Calculated properties

crystal & space group & theory & effective mass of electrons [m₀] \\
\hline
GaSCl & Pmn21 & r2SCAN+rVV10 & 0.42 \\
lithium silver zirconium selenide (LiAgZrSe3) & #11 & r²SCAN & 1.30 \\
thallium cerium neptunium sulfide (Tl3Ce2NpS6) & #12 & r2SCAN+rVV10 & 8.70 \\
C4H3NO3 & #14 & r2SCAN+rVV10 & 3.40 \\
SrGeS2 & #26 & r²SCAN & 0.41 \\
RhCaTeO6 & #149 & r²SCAN & 8.90 \\
lithium plutonium selenide (Li2PuSe3) & #12 & r²SCAN & 14.00 \\
C5H3BrO2 & #14 & r2SCAN+rVV10 & 3.20 \\
TlSrInCl6 & P-31c & r2SCAN+rVV10 & 1.90 \\
rubidium beryllium uranium sulfide (RbBeUS4) & #11 & r²SCAN & 2.50 \\
C10H11CoNO8 & #4 & r2SCAN+rVV10 & 35.00 \\
cesium potassium indium iodide (CsKIn2I8) & #148 & r2SCAN+rVV10 & 0.68 \\